First-principles data

formula  space group  case  functional  remark  formation energy per atom [eV atom⁻¹]  measured
CdSSe (Se fraction 0.636)  P6₃mc, #186  random substitutional alloy  r2SCAN+rVV10  -  -0.7  -
silver zinc indium telluride AgZnInTe₃  Cm, #8  -  r2SCAN+rVV10  -  -0.4  -
Mg3CdTe4  P-4m2  -  r2SCAN+rVV10  -  -0.9  -
Ba₂AsSe₃Br  Pnma, #62  -  r2SCAN+rVV10  -  -1.7  -
LiSbO2  P21/c  -  r2SCAN+rVV10  -  -1.8  -
ZnSnSb0.5As1.5  I-42d  random alloy  r2SCAN+rVV10  -  -0.2  -
strontium zinc tantalate  P3̄m1, #164  -  DFT-r2SCAN  -  -3.1  -
NbTaC (Nb fraction 0.733)  Fm3̄m, #225  random substitutional alloy  DFT-r2SCAN  -  -0.7  -
barium copper fluoride Ba₂CuF₆  Cmce, #64  -  DFT-r2SCAN  -  -3.4  -
chromium dioxide  Pnma, #62  -  DFT-r2SCAN  -  -2.1  CrO2 (P42/mnm): formation enthalpy = -590 kJ/mol (298 K)
BaPtGe₁.₅Si₁.₅  I4mm, #107  random substitutional alloy  DFT-r2SCAN  -  -0.7  -
Ba2IrO5  Pnma  -  DFT-r2SCAN  -  -2.1  -
Te₂SO₇  Pmn2₁, #31  -  r2SCAN+rVV10  -  -1.2  -
Zn₂V₁.₅P₀.₅O₇  C2/m, #12  random substitutional alloy  DFT-r2SCAN  -  -2.2  -
GaSbAs (As fraction 0.111)  F4̄3m, #216  random substitutional alloy  r2SCAN+rVV10  -  -0.2  -
(Ti₀.₇₃₈Hf₀.₂₆₂)₂Cu  I4/mmm, #139  random substitutional alloy  DFT-r2SCAN  -  -0.1  -
(Bi₀.₆₃₉Au₀.₃₆₁)₂Se₃  R3̄m, #166  random substitutional alloy  r2SCAN+rVV10  The cell didn't keep the structure that is given, since its atoms moved up to 1.1 Å from their sites, so its values are those of a distorted form; Its Au was calculated without spin, though such an ion may have a moment. In our three tests the state with spin was the lower, so these values may be a wrong state's  -0.2  -
zirconium niobium selenide ZrNbSe₄  C2/m, #12  -  r2SCAN+rVV10  -  -1.2  -
CaZn2.5Ni2.5  P6/mmm  random alloy  DFT-r2SCAN  -  -0.2  -
TaNbC  P3̄m1, #164  random substitutional alloy  DFT-r2SCAN  -  -0.6  -
boron nitride  P6₃/mmc, #194  -  r2SCAN+rVV10  -  -1.4  formation enthalpy = -254.4 kJ/mol (hexagonal, 298 K)
SrHf₀.₁₂₅Zr₀.₈₇₅O₃  I4/mcm, #140  random substitutional alloy  DFT-r2SCAN  The cell didn't keep the structure that is given, since the atoms of one kind of site moved 0.37 Å together, so its values are those of a distorted form  -3.6  -
SrMo₀.₂₅Fe₀.₇₅O₃  P4/mmm, #123  random substitutional alloy  r2SCAN+U  -  -2.4  -
hafnium osmium phosphide HfOsP  P6̄2m, #189  -  DFT-r2SCAN  -  -1.0  -